r2SCAN+rVV10 run on Mg3Cd2Te5 [R3m, #160], neutral Cd monovacancy finished: net magnetic moment of the vacancy supercell relative to the pristine supercell = 0.00 μB